{"compound": "InGaZnO₄ (amorphous, low density, 5.24 g/cm³)", "system": "O atom (bonded to 3 In and 1 Ga; 3.11 Å from the defect) at an O vacancy holding one H (charge +1; as H on metal; the missing O was bonded to 2 In and 1 Ga; nearest metals In at 2.0 Å, Ga at 2.0 Å, In at 2.1 Å, Ga at 3.0 Å and In at 3.5 Å)", "method": "LAK on r2SCAN geometries", "remark": "such values missed their lab check; a learned potential made the glass", "NQCC C_Q for ¹⁷O [MHz]": 3.41}
{"compound": "amorphous In-Ga-Zn-O (In:Ga:Zn = 4:2:3)", "system": "O atom (bonded to 2 In and 2 Zn at 1.96 to 2.21 Å), sample 2, generated by quenching, no defect introduced", "method": "r2SCAN with semicore states", "remark": "such values missed their lab check; a learned potential made the glass", "NQCC C_Q for ¹⁷O [MHz]": -2.85}
{"compound": "amorphous In-Ga-Zn-O (In:Ga:Zn = 1:1:2)", "system": "O atom (bonded to 1 Ga and 2 Zn; 3.71 Å from the defect) at interstitial H (charge -1; as a hydroxyl; nearest metals Ga at 2.3 Å, Zn at 2.4 Å, Zn at 2.5 Å, Zn at 2.5 Å and In at 3.1 Å)", "method": "HSE06 on r2SCAN geometries", "remark": "such values missed their lab check; a learned potential made the glass; it may ionize in a larger cell; metals trap two of the electrons, and in HSE06 such forms are almost never as stable as charge +1", "NQCC C_Q for ¹⁷O [MHz]": 5.22}